First-principles data

We ran DFT (r2SCAN) on Co4Pd3 (I4/mmm) and found that its ⟨ε_2^inter⟩ (800–2500 nm) is 54. When CdSnAsP (Cc) is calculated with r2SCAN+rVV10, the bulk elastic modulus is 62 GPa. We ran DFT (r2SCAN) on Ti3AuCN (P-3m1) and found that its n(Ti 3d) per atom summed over filled states is 2.7, its mean energy of the filled titanium 3d states measured from the Fermi level is -2.92 eV, its n(Au 5d) per atom summed over filled states is 9.6, its mean energy of the filled gold 5d states measured from the Fermi level is -4.85 eV, its n(C 2p) per atom summed over filled states is 3.4 and its mean energy of the filled carbon 2p states measured from the Fermi level is -3.42 eV. We ran r2SCAN+rVV10 on LiTl(IO3)4 (P-1) and found that its distance between the nearest iodine and oxygen atoms is 1.80 Å, its distance between the nearest lithium and oxygen atoms is 2.09 Å and its distance between the nearest thallium and oxygen atoms is 2.21 Å. When SrAgAuZn (R3m) is calculated with DFT (r2SCAN), the luminous transmittance T_lum for a 10 nm thin film is 49 %, the width of the photon-energy range with hyperbolic dispersion is 0.00 eV and the ⟨ε_2^inter⟩ (800–2500 nm) is 34. When BaMg4Ag4 (I4/m) is calculated with DFT (r2SCAN), the reflectance (λ = 450 nm) is 67 %, the reflectance (λ = 550 nm) is 70 %, the reflectance (λ = 633 nm) is 71 % and the reflectance (λ = 650 nm) is 72 %. We ran DFT (r2SCAN) on YCo2SiP (I4mm) and found that its electric field gradient V_zz at Y is -3.01 ×10²¹ V/m², its EFG asymmetry (Y) is 0.00, its electric field gradient V_zz at Co is -2.21 ×10²¹ V/m², its EFG asymmetry (Co) is 0.15, its absolute value of the nuclear quadrupole coupling constant of cobalt is 22.5 MHz and its highest Co NQR frequency is 4.80 MHz. When CsKEu2I6 (Amm2) is calculated with r2SCAN+rVV10, the avg. Bader charge (Cs) is 0.85 e, the avg. Bader charge (K) is 0.88 e, the avg. Bader charge (Eu) is 1.46 e and the avg. Bader charge (I) is -0.78 e.